First-principles data

Calculations on the (100) surface of SrLaGe4 [I-4m2] (6.7 Å film) with GGA-PBEsol yield an electronic DOS in a window of about ±0.2 eV centered on the Fermi energy of 0.510 states/eV per atom.
With PET-OMat-S+D3(BJ) (machine-learned potential), we obtain for AlPS4 [C2/m] a bulk modulus B0 of 34 GPa.
Calculations on WRuGe2(110) [Fm-3m] (8.6 Å slab) with r²SCAN yield a surface energy γ of 1.12 J m-2.
With r2SCAN+D3(BJ)-ATM, we obtain for a neutral V(Ti) center in TiAlNb2C4 [P-1] (supercell of 32 atoms) an electronic DOS in a window of about ±0.4 eV centered on the Fermi energy of 0.249 states/eV per atom.
With r²SCAN, we obtain for MoTaAs3 [C2/m] an electronic DOS in a window of about ±0.4 eV centered on the Fermi energy of 0.429 states/eV per atom.
Calculations on La4PoTe3 [Pm-3m] with GGA-PBEsol yield an electronic DOS in a window of about ±0.4 eV centered on the Fermi energy of 0.704 states/eV per atom.
With vdW-DF-C09, we obtain for Hf2CN4(10-11) [P-3m1] (8.5 Å slab) a valence band maximum below the vacuum level of 5.64 eV.
Calculations on HfCrSi(010) [Pnma] (3.4 Å slab) with GGA-PBEsol yield an E_vac − EF of 4.03 eV.